Computed values

Calculations on C on an interstitial site of the asymmetric 48.9° Σ51 grain boundary (1 -4 0)/(-10 -2 7) in bcc Mo (site at rank 37 of 123 in descending stability according to a machine-learned interatomic potential, solute atoms per area 0.81 nm⁻²) with DFT (PBEsol) (remark: not checked against measurements; the solute changed the boundary's structure) yield a ΔE_seg (reference: solute at its most stable site in bulk Mo, negative = favourable) of -1.41 eV.